r2SCAN with HSE06 band edges predicts that Ni2Si/AlGaAs2(110) (remark: this method failed a lab check: a barrier's change between two contacts on one III–V crystal; this method failed a lab check: a barrier's change between two nitrides or other such compounds on Si or Ge) has a Schottky barrier Φn of 0.83 eV and a Schottky barrier Φp of 0.91 eV.